amorphous In-Zn mixed oxide with a molar In-to-Zn ratio of 1:5, Zn atom (bonded to 4 O at 1.95 to 2.07 Å), defect-free, quenched sample 5 | LAK on r²SCAN geometries (remark: such values missed their lab check; a learned potential made the glass) | ⁶⁷Zn quadrupole coupling constant (C_Q) 26.1 MHz
Si–N bond cleavage in Si(NH₂)(OH)₂-NHSiH₃ (a silicon nitride cluster model) by OH⁻ with N(CH₃)₄⁺ in aqueous solution, 3 further explicit waters, etchant at 1 mol/L, its parts already together, associative path | LC-ωPBE-D3(BJ)/SMD//B3LYP-D4 (remark: this method missed its lab check; the change with temperature is unreliable; probably overstates the barrier, as another protonated group would leave first; ωB97M-V's Si-N barriers are far below those from measured etch rates) | log₁₀(k_TST/s⁻¹) per bond (80 °C, [preassociated etchant] = 1 M) 3.4